Simulation summary

formula; space group; theory; formation energy [eV/atom]; experiment
gamma-tricalcium orthophosphate; -; r2SCAN; -3.12; Ca3(PO4)2 (phase not stated): formation enthalpy -986.2 kcal/mol (298 K)
NaSrMgAg; P4/nmm; r2SCAN; -0.15; -
tetragonal tin monophosphide; -; r2SCAN; -0.01; -
PRu2SiTh; P4/mmm, No. 123; r2SCAN; -1.07; -
Hf2Bi; C2/m; r²SCAN+rVV10; -0.21; -
LuIr3B2; P6/mmm; r2SCAN; -0.73; -
AcB2C2Th; C2/m, No. 12; r2SCAN; -0.43; -
Se2ThU; P4/mmm, No. 123; r2SCAN; -1.59; -